| formula | symmetry | case | theory | remark | electron affinity (EA) [eV] |
|---|---|---|---|---|---|
| ordered AlP0.8Sb0.2 | I-4 | (100) surface, 8.8 Å thick film | rev-vdW-DF2 | - | 4.6 |
| SiSbTe3 | R-3 | isolated sheet, layer count 1 | LDA | - | 4.2 |
| SnTeS4 | P2/m | isolated sheet, 4-layer | r2SCAN+D3(BJ)-ATM | - | 5.2 |
| InGa4As4Sb | Imm2 | (100) surface, 4.1 Å film | HSE06 | - | 3.7 |
| dicopper tin trisulfide | - | (010) slab, ~11 Å thick, indexed on the ordered crystal's axes | rev-vdW-DF2 | - | 4.9 |
| Pb2SBr2 | Cmcm | sheet, 2 layers | rev-vdW-DF2 | - | 3.6 |
| LiLuSTe | P3m1 | (11-20) surface, 10.2 Å thick film | r²SCAN | - | 3.0 |
| KCuS | Pnma | (001) surface, 12.4 Å thick film | HSE06 | - | 2.3 |
| Rb2RuCl4Br2 | I4/mmm | (100) surface, 10.7 Å thick film | HSE06 | - | 5.5 |
| ordered Ga0.2Al0.8P0.8As0.2 | Cm | (010) surface, 5.8 Å thick film | r²SCAN | - | 5.0 |
| CuCoS2 | R-3m | (11-20) surface, 14.9 Å thick film | r²SCAN | - | 5.2 |
| potassium tetraiodoaurate | P2_1/c | (001) surface, 13.5 Å thick film | r²SCAN | - | 5.0 |
| Cs2SrSn2S4 | C2/m | (100) surface, 7.9 Å thick film | r²SCAN | - | 2.8 |
| In2S2Se | C2/c | (001) surface, 6.0 Å film | r²SCAN | - | 4.5 |
| InAl2BAs4 | R3m | (11-20) surface, 3.9 Å thick film | PBEsol | - | 3.8 |
| RaO | Fm-3m | (110) surface, 22.1 Å film | N12-SX | doubtful: the result may have an error that comes from the set-up or the analysis | 1.2 |
| PtSe | P4_2/m | (101) surface, 9.6 Å thick film | TASK | - | 4.7 |
| Ge3O4 | Pbam | (010) surface, 16.7 Å thick film | HSE06 | - | 3.6 |
| Fr2PdBr6 | Fm-3m | (111) surface, 12.4 Å film | BEEF-vdW | - | 5.2 |
| Al2Ge2O7 | C2/c | (001) surface, 4.6 Å thick film | HSE06@PBE | - | 2.8 |
| AgPbAsS3 | P2_1/c | (001) surface, 10.9 Å thick film | rev-vdW-DF2 | - | 4.0 |
| RuPS | P2_1/c | (001) surface, 5.4 Å thick film | HSE06 | - | 5.0 |
| ScBiO3 | Pnma | (100) surface, 8.8 Å thick film | mBEEF | - | 3.4 |
| CaWO4 | P2/c | (010) surface, 11.5 Å film | revTPSS | - | 3.2 |
| SrCaMgAsSb | Cmc2_1 | (100) surface, 4.5 Å thick film | PBEsol | - | 3.0 |
| Mg5CdS6 | C2/m | (010) surface, 11.1 Å thick film | HSE06 | - | 3.1 |
| MgBeSe2 | P3m1 | (11-20) surface, 5.8 Å thick film | PBE0@PBE | - | 2.4 |
| SnHgSe2 | R3m | isolated sheet, 2-layer | LDA | doubtful | 4.6 |
| Y4AlCl5 | C2/m | (010) surface, 7.5 Å thick film | AM05 | - | 2.6 |
| ordered Ga0.2Al0.8Sb | I-4m2 | (100) surface, 4.4 Å thick film | PBEsol | - | 3.9 |
| cesium borohydride | - | (001) slab, ~14 Å thick, indexed on the ordered crystal's axes | HISS | - | 0.6 |
| foordite (tin niobate) | - | (001) surface, 5.6 Å thick film | PBEsol | doubtful: the cells may differ in a second way, such as a distortion that only some of them made, so their differences needn't come from the stated change | 4.1 |